Task: estimate the r²SCAN+U result for ScW4O12 (C2/m, No. 12).
Answer: shear modulus 97.7 GPa, Young's modulus of elasticity 242 GPa, Poisson ratio 0.24, density 7.64 g/cm3, bulk modulus −V(∂P/∂V) 156 GPa and AU 2.1

Q: What does r2SCAN give for K2ZnSb(SH)S3 (P-1, No. 2)?
A: The shear modulus is 12.5 GPa, the Young's modulus of elasticity is 31.5 GPa, the Poisson ratio is 0.26, the density is 2.94 g/cm3, the bulk modulus −V(∂P/∂V) is 21.7 GPa and the AU is 0.56.

Q: What does r2SCAN give for Mg2TiPd3 (P4/mmm)?
A: The shear modulus is 25.9 GPa, the Young's modulus of elasticity is 71.6 GPa, the Poisson ratio is 0.38, the density is 7.23 g/cm3, the bulk modulus −V(∂P/∂V) is 101 GPa and the AU is 8.1.

Q: What does r2SCAN give for PdF2 (Pbca)?
A: The shear modulus is 11.8 GPa, the Young's modulus of elasticity is 31.7 GPa, the Poisson ratio is 0.34, the density is 5.74 g/cm3, the bulk modulus −V(∂P/∂V) is 28.6 GPa and the AU is 8.9.
In the lab, PdF2 (phase not stated) shows a density of 5.76 g/cm³.